r2SCAN+rVV10 run on NaBaPS4 [P21/m] finished: dE_g/dP = -102 meV/GPa, theoretical band gap volume deformation potential = 1.79 eV, theoretical hydrostatic deformation potential of the lowest direct gap (dE/d ln V) = 1.92 eV, bulk modulus −V(∂P/∂V) = 17.6 GPa